Computed values

- PbNi₂Tm₆ (Immm): DFT-r2SCAN volumetric mass density 10.16 g/cm³, DOS(E$_F$) 0.67 per eV per atom
- HIn$_2$Ti$_6$ (Fm$\bar{3}$m, #225): DFT-r2SCAN volumetric mass density 5.91 g/cm³, E$_{hull}$ (compound itself excluded from the hull) 5 meV atom⁻¹, cohesive energy (E$_{coh}$) 4.17 eV atom⁻¹, DOS(E$_F$) 0.77 per eV per atom